{"formula": "cubic AgS2 (100) surface", "sg": "#205", "xc": "DFT (r2SCAN)", "surface energy [J/m^2]": 0.28}
{"formula": "tetragonal ZnInAlSe4", "sg": "#82", "xc": "DFT (r2SCAN)", "ΔHf [eV/atom]": -0.88}